Computed values

alpha-cristobalite SiO2(101) with 4.9 surface OCH3 sites/nm², reaction HfCl4 → HfCl3* + Cl* (opening one of the surface's Si-O bonds), A = 1.63 nm² per cell
functional: HSE06-D3(BJ)//r²SCAN+rVV10
remark: not checked against measurements
reaction energy from the separated reactants to the adsorbed products: 0.45 eV

amorphous WO3 with 4.1 OH per nm² (a model of tungsten's native oxide), carrying the product of MoO2(acac)2 → MoO2(acac)* + acac*, reaction MoO2(acac)* + H2 → MoHO2* + Hacac, A = 1.46 nm² per cell
functional: ωB97M-V//r²SCAN+rVV10
remark: not checked against measurements; a structure isn't fully relaxed; one patch of a glass that a learned potential made; the precursor's own reaction is doubtful
energy of the separated products relative to the separated reactants: 1.41 eV
by-product desorption energy: 0.48 eV

amorphous MoO3 with an OH density of 4.1 nm⁻², as a model of native Mo oxide, reaction O-H* + Hf(MeCp)2Me2 → O-Hf(MeCp)Me2* + MeCpH (Hf(MeCp)2Me2 = dimethylbis(methylcyclopentadienyl)hafnium), A = 1.46 nm² per cell
functional: r²SCAN+rVV10
remark: not checked against measurements; one patch of a glass that a learned potential made
energy of the separated products relative to the separated reactants: -0.78 eV

pristine TiN(100), reaction Mo(CO)6 → Mo(CO)5* + CO* at a full inhibitor layer of benzenethiol (bound by PhSH → C6H5S* + ½ H2; 2.8 per nm²), A = 1.78 nm² per cell
functional: optB88-vdW//r²SCAN+rVV10
remark: not checked against measurements; the inhibitors move aside, over an unknown barrier
reaction energy from the separated reactants to the adsorbed products: 0.01 eV